DFT results

| Compound | Space group | System | Method | Remark | Result |
|---|---|---|---|---|---|
| clean Si(001)-2×1 | - | band of the wag of BH2 bonded to two Ge (one mode per cell) at the reacting site after the step BH3(g) → BH2* + H* (at the two atoms of one dimer (bare Ge and bare Ge)), 2.4 nm² cell | rev-vdW-DF2 | the product may have lower forms | harmonic wavenumber 737 cm-1 |
| gaseous RuO2I⁻ | - | singlet, anion of: iododioxoruthenium | ωB97X-D3(BJ) | - | harmonic wavenumber (mode 1 of 6 in ascending order) 130 cm-1; harmonic wavenumber (mode 2 of 6 in ascending order) 193 cm-1; harmonic wavenumber (mode 3 of 6 in ascending order) 197 cm-1; harmonic wavenumber (mode 4 of 6 in ascending order) 314 cm-1; harmonic wavenumber (mode 5 of 6 in ascending order) 961 cm-1; harmonic wavenumber (mode 6 of 6 in ascending order) 1031 cm-1 |
| OH-terminated monoclinic HfO2(001) (7.6 bridging OH nm⁻²) | - | band of the O-H stretch of hydrogen-bonded OH bonded to two Hf (the higher in wavenumber of 2 such; one mode per cell) at the reacting site after the step O-H* + HfCl4 → O-HfCl3* + HCl, simulation cell of 1.1 nm² | rev-vdW-DF2 | such values missed their lab check in r2SCAN+rVV10; the product may have lower forms | harmonic wavenumber 3363 cm-1 |
| germanium-I | - | N substitutional complexed with a S substitutional, at the measured lattice, charge +1, C3v symmetry, local vibrational mode: the only one, 2-fold degenerate | DFT (r2SCAN) | - | harmonic wavenumber 573 cm-1; harmonic wavenumber (64-site cell, one k-point) 585 cm-1; harmonic wavenumber (¹⁵N in place of ¹⁴N at the defect's N) 555 cm-1 |
| gaseous ZrF2Cl | - | name: chlorodifluorozirconium | ωB97X-D3(BJ) | - | harmonic wavenumber (mode 1 of 6 in ascending order) 64 cm-1; harmonic wavenumber (mode 2 of 6 in ascending order) 114 cm-1; harmonic wavenumber (mode 3 of 6 in ascending order) 152 cm-1; harmonic wavenumber (mode 4 of 6 in ascending order) 407 cm-1; harmonic wavenumber (mode 5 of 6 in ascending order) 653 cm-1; harmonic wavenumber (mode 6 of 6 in ascending order) 669 cm-1 |
| hexagonal gallium(III) nitride | - | Ca replacing Ga complexed with interstitial H, charge 0, Cs symmetry, local vibrational mode: the highest of 4, mainly a stretch of N-H | DFT (r2SCAN) | - | harmonic wavenumber 3417 cm-1; harmonic wavenumber (D in place of the defect's H) 2494 cm-1; harmonic wavenumber (¹⁵N in place of ¹⁴N at an N 1.02 Å from the defect's H) 3410 cm-1 |
| (0001) surface of β-Si3N4 bearing 6.0 NH2 and 6.0 NH per square nanometer | - | band of the antisymmetric N-H stretch of hydrogen-bonded NH2 bonded to Si (one mode per cell) at the reacting site after the step N-H* + MoCl5 → N-MoCl4* + HCl, simulation cell of 1.5 nm² | DFT (PBEsol) | such values missed their lab check in r2SCAN+rVV10; the product may have lower forms | harmonic wavenumber 3400 cm-1 |
| AlN(10-10) slab with a single H adsorbed on every top-layer N and a single NH2 on every top-layer Al | - | band of the bend of NH bonded to three Al (the lower in wavenumber of 2 such; 2 modes per cell) at the reacting site before the step N-H* + HfCl4 → N-HfCl3* + HCl, simulation cell of 0.9 nm² | DFT (PBEsol) | - | harmonic wavenumber (intensity-weighted mean) 927 cm-1 |
| bixbyite indium(III) oxide | - | Al replacing In complexed with C replacing O, charge +2, C1 symmetry, local vibrational mode: the 6th highest of 7 | DFT (r2SCAN) | its lab check passed, but had no case like this; the structure may be metastable in r2SCAN; may lie within the host's longitudinal optical band | harmonic wavenumber 656 cm-1 |
| 4H-silicon carbide | - | Si on the C site complexed with interstitial O, 4H polytype, charge 0, C1 symmetry, local vibrational mode: the 3rd highest of 3 found about its light atoms, an asymmetric Si-Si-Si stretch, in a phonon gap | DFT (r2SCAN) | its lab check passed, but had no case like this; the structure changed as it relaxed | harmonic wavenumber 672 cm-1; harmonic wavenumber (¹⁸O in place of ¹⁶O at the defect's O) 668 cm-1; harmonic wavenumber (³⁰Si in place of ²⁸Si at the defect's Si) 665 cm-1 |
| Q³ α-cristobalite SiO2(101) surface (4.9 SiOH nm⁻²) | - | band of the antisymmetric N-C stretch of CH3 bonded to N (mixed with the rock of CH3 bonded to N; skeletal bend at Si bonded to two C, N and O; one mode per cell) at the reacting site after the step O-H* + SiMe2(NMe2)2 → O-SiMe2(NMe2)* + HNMe2, simulation cell of 1.6 nm² | rev-vdW-DF2 | such values missed their lab check in r2SCAN+rVV10; the product may have lower forms | harmonic wavenumber 1123 cm-1 |
| Si2N2O | Cmc21 | P on Si's site next to interstitial H, charge -2, C1 symmetry, local vibrational mode: the highest of 2, mainly a stretch of N-H | DFT (r2SCAN) | may depend on the cell's size and k-points; rough, as the stretch pulls hard on its neighbours | harmonic wavenumber 2557 cm-1; harmonic wavenumber (D in place of the defect's H) 1892 cm-1; harmonic wavenumber (¹⁵N in place of ¹⁴N at an N 1.07 Å from the defect's H) 2550 cm-1 |
| A-lanthana | - | interstitial H complexed with interstitial H, charge +2, at a 4-fold site of O, C1 but nearly Cs symmetry, local vibrational mode: the highest of 6, shared by the defect's H and H | RPBE at r²SCAN's lattice | - | harmonic wavenumber 3095 cm-1 |
| clean Si0.5Ge0.5(001)-2×1 | - | band of the umbrella of SiH3 bonded to Si (one mode per cell) at the reacting site after the step SiH4(g) → SiH3* + H* (at the two atoms of one dimer (bare Si and bare Si)), simulation cell of 2.5 nm² | DFT (PBEsol) | the product may have lower forms | harmonic wavenumber 805 cm-1 |
| alpha-Al2O3 | R-3c | C on O's site next to interstitial H, charge +3, C1 symmetry, local vibrational mode: the 3rd highest of 4, a bend or wag of H across its bond to C | RPBE at r²SCAN's lattice | - | harmonic wavenumber 1233 cm-1 |
| gaseous TaOI2⁻ | - | triplet, anion of: diiodooxotantalum | ωB97X-D3(BJ) | a ground state's spin is unsure | harmonic wavenumber (mode 1 of 6 in ascending order) 42 cm-1; harmonic wavenumber (mode 2 of 6 in ascending order) 71 cm-1; harmonic wavenumber (mode 3 of 6 in ascending order) 140 cm-1; harmonic wavenumber (mode 4 of 6 in ascending order) 162 cm-1; harmonic wavenumber (mode 5 of 6 in ascending order) 220 cm-1; harmonic wavenumber (mode 6 of 6 in ascending order) 968 cm-1 |
| InGaZnO4 (IGZO) | P2/m | Si replacing Ga complexed with the O self-interstitial, Ga and Zn ordered in rows, charge +1, C1 but nearly Cs symmetry, local vibrational mode: the highest of 4, mainly a stretch of O-O | HSE06 at r²SCAN's lattice | its lab check passed, but had no case like this | harmonic wavenumber 1100 cm-1 |
| gaseous ZrCl3⁻ | - | singlet, anion of: zirconium trichloride | ωB97X-D3(BJ) | a ground state's spin is unsure | harmonic wavenumber (mode 2 of 6 in ascending order) 69 cm-1; harmonic wavenumber (mode 3 of 6 in ascending order) 80 cm-1; harmonic wavenumber (mode 4 of 6 in ascending order) 290 cm-1; harmonic wavenumber (mode 5 of 6 in ascending order) 332 cm-1; harmonic wavenumber (mode 6 of 6 in ascending order) 360 cm-1 |
| fluorinated wurtzite ZnO(10-10), with 11.9 F per nm² | - | band of the antisymmetric Zn-F stretch of F bonded to three Zn (mixed with the skeletal bend at Zn bonded to four F and O; skeletal bend at Zn bonded to two F and two O; 12 modes per cell), simulation cell of 1.3 nm² | DFT (PBEsol) | such values missed their lab check in r2SCAN+rVV10; less sure, as it couples to atoms that were held | harmonic wavenumber (intensity-weighted mean) 363 cm-1 |
| gaseous AlI2⁻ | - | singlet, anion of: aluminium diiodide | ωB97X-D3(BJ) | - | harmonic wavenumber (mode 1 of 3 in ascending order) 64 cm-1; harmonic wavenumber (mode 2 of 3 in ascending order) 245 cm-1; harmonic wavenumber (mode 3 of 3 in ascending order) 266 cm-1 |
| zinc-blende GaP | F-43m | P on Ga's site, charge +2, Td symmetry, local vibrational mode: the only one found about its light atoms, 3-fold degenerate | RPBE at r²SCAN's lattice | further local modes may be missing; may lie within the host's longitudinal optical band | harmonic wavenumber (64-site cell, one k-point) 419 cm-1 |